DFT results

1. hydroxylated α-cristobalite SiO$_{2}$(101) (single silanols, 4.9 OH/nm²), band of the antisymmetric Ti-Cl stretch of Cl bonded to Ti (mixed with the bend of OH bonded to Hf and Ti; Hf-O stretch of OH bonded to Hf and Ti; the higher in wavenumber of 2 such; one mode per cell) at the reacting site after the step Hf-O-H* + TiCl4 → Hf-O-TiCl3* + HCl (earlier: HfCl4 binds at O-H and loses Cl as HCl, then H2O replaces the grafted group's Cl with OH, releasing HCl (three times)), 1.6 nm² supercell: PBEsol (remark: not checked against measurements; the product may have lower forms) I$_{IR}$ per cell (E ⊥ surface) 110 km/mol